Calculated properties

Si dangling bond (backed by two Si and one Ge) with added F near the interface of nitrided SiO2 on Si0.75Ge0.25(110) strained to Si, at a depth of 0.7 Å in the Si0.75Ge0.25 from interface 1
functional: HSE06
remark: one site in one model; shallow levels aren't counted; a lower structure may be missing
charge state with the lowest formation energy at every Fermi level in the Si0.75Ge0.25 gap: 0.00 e